Q: What does RPBE//rev-vdW-DF2 give for SiCl2F(ads) → SiCl2(ads) + F(ads) on hexagonal MoSi2(10-11) (Si termination)?
A: The activation energy from the adsorbed reactant is 0.09 eV.

Task: estimate the r2SCAN ΔSCF on r2SCAN+rVV10 geometries result for an O atom (bonded to Mo) of intact adsorbed MoO2Cl2 on uncovered (111) face of iridium (coverage = 0.98/nm2) (remark: its lab check passed, but had no case like this; partly dissociated, with a bond stretched by over 18%; at best metastable, as a reacted form is lower).
Answer: O 1s binding energy (referenced to the Fermi level, calibrated to one measured line) 529.48 eV

Task: estimate the r2SCAN (VASP) result for substitutional P solute on the Ge site at a coherent (111) twin boundary in Ge in Fd-3m (charge state +1) (remark: not checked against measurements).
Answer: ΔE_seg (site adjacent to the fault plane, nearest position, negative = segregation favored) -0.018 eV and segregation energy at the lowest-energy site near the fault (negative = bound) -0.022 eV

Task: estimate the scalar-relativistic MP2 result for an isolated system of one neutral chlorine atom and one neutral rhenium atom (lowest-energy state found, with respect to the isolated atoms) (remark: not checked against measurements; lacks spin-orbit coupling, which matters here).
Answer: potential energy of interaction with the atoms 1.6 Å apart 5.361 eV and potential energy of interaction with the atoms 1.8 Å apart -0.611 eV

Q: What does r2SCAN on HSE06 geometries give for Mg on Si's site in β-Si3N4 in P63/m (charge -1, spin 1/2, about Cs symmetry, nucleus: Si with 4 N at 1.64 to 1.77 Å, 3.52 Å from the atom with the most spin, mean of 2 alike)?
A: The net spin within the atom's Voronoi cell is 0.000 electrons.

Task: estimate the r2SCAN result for an In atom (with a share of the trapped electrons; neighbours O at 2.06, 2.13, 2.29 and 2.40 Å; nearest metal In at 2.76 Å; 2.03 Å from the defect) at an O vacancy (charge 0; the missing O was bonded to 4 In; nearest metals In at 2.0 Å, In at 2.1 Å, In at 2.5 Å, In at 2.5 Å and Ga at 3.5 Å) in amorphous InGaZnO4 with a low mass density of 5.53 g cm⁻³ (remark: not checked against measurements; a learned potential made the glass; with the core hole its sign may differ).
Answer: initial-state chemical shift of the In 1s binding energy from its mean in the defect-free film 0.37 eV and initial-state In 1s core-level shift (CLS) from the same atom's binding energy in the pristine structure 0.15 eV

Q: What does PBEsol give for a P atom occupying a Ni lattice site in β-NiAl (remark: not checked against measurements)?
A: The V_rel is 5.0 Å3, the slope of the defect formation energy versus biaxial strain in the (001) plane (tensile positive) is -38 meV/% and the strain derivative of the defect formation energy under uniaxial tension along [100] is -11 meV/%.

Q: What does transition-state theory on optB88-vdW//r2SCAN+rVV10 give for the reaction Hf(NMe2)4 → C8H23HfN4* + H* (by C-H scission; Hf(NMe2)4 = tetrakis(dimethylamido)hafnium) at a full inhibitor layer of C6H6 (bound by C6H6 → C6H5* + ½ H2; 2.7 per nm²) on clean (110) facet of W (10 Pa gas pressure, 1.48 nm² cell) (remark: not checked against measurements; a product has no bond to the surface, and might desorb; assumes that the H is carried off; with estimated vibrations)?
A: The log10(net TOF / s⁻¹) at 150 °C, without competing reactions is -11.1, the log10(net TOF / s⁻¹) at 250 °C, without competing reactions is -10.3 and the log10(net TOF / s⁻¹) at 350 °C, without competing reactions is -9.7.